{"compound": "CsPo", "space_group": "Pbam, #55", "system": "+3% biaxial strain in the (001) plane, other dimensions held", "method": "DFT (PBEsol)", "CBM effective mass [m_e]": 0.62}
{"compound": "V10Ru", "space_group": "C2/m, #12", "system": "+2% biaxial strain in the (001) plane, other dimensions held", "method": "hybrid DFT (HSE06)", "DOS within ~0.4 eV of EF [states/eV per atom]": 0.915, "ΔE vs. the undeformed cell [meV/atom]": 14.46, "mean in-plane stress σ∥ (positive = tensile) [GPa]": 8.428}
{"compound": "C4H7BrINS2", "space_group": "Cc, #9", "system": "at 3 GPa", "method": "HSE06+D3(BJ)", "theoretical VBM–CBM gap [eV]": 3.44}
{"compound": "Lu3As2Se", "space_group": "P-3m1, #164", "method": "DFT (PBEsol)", "average volume per atom [Å³/atom]": 22.0}
{"compound": "CTe2", "space_group": "Cmce, #64", "system": "at 1.5 GPa", "method": "HSE06+D3(BJ)", "theoretical VBM–CBM gap [eV]": 0.00}
{"compound": "GePb8C3", "space_group": "P3m1", "system": "-0.5% biaxial strain in the (0001) plane", "method": "hybrid DFT (HSE06)", "DOS within ~0.4 eV of EF [states/eV per atom]": 0.335}
{"compound": "HfMnAu6", "space_group": "C2/m, #12", "method": "HISS", "DOS within ~0.2 eV of EF [states/eV per atom]": 0.253, "spin polarization P close to the Fermi level [%]": 5.47, "maximum atom-resolved spin moment [Bohr magnetons]": 4.681}
{"compound": "CoPd2NiSi4", "space_group": "Pm", "method": "MACE-MPA-0 (machine-learned potential)", "remark": "without LO-TO splitting", "maximum zone-center phonon frequency (no LO-TO splitting) [cm⁻¹]": 379}